Within DFT-PBEsol, MgHgCdS3 (space group P3m1) is found to have an average volume per atom of 24 Å³ per atom.